Computed values

| crystal | system | method | remark | result |
|---|---|---|---|---|
| surface reaction SiH3_ads → SiH2_ads + H_ads on NiSi(010) terminated by both Ni and Si atoms (axis convention b < a < c) | - | harmonic transition-state theory on r2SCAN+rVV10//rev-vdW-DF2 | the same calculation in rev-vdW-DF2 missed its lab check on barriers | base-10 logarithm of the per-site reverse rate constant in s⁻¹ at 300 °C and unit coverages 1.6 |
| am-Al2O3 with a surface OH concentration of 7.2 per nm² | F atom (bonded to Hf, and to Al of the surface) of intact adsorbed HfF4, coverage = 0.90/nm2 | HSE06 ΔSCF on r2SCAN+rVV10 geometries | its lab check passed, but had no case like this; one small patch, and a learned potential made the glass; the surface is metastable, as it has a lower form; a bond of the surface opens | F 1s core-level binding energy (CLBE, from the surface's pre-adsorption vacuum level, aligned to one measured peak) 690.19 eV |